Simulation summary

orthorhombic Fe$_2$OF$_3$ (Amm2, #38) | r²SCAN+U | electron effective mass: 24.00 m_e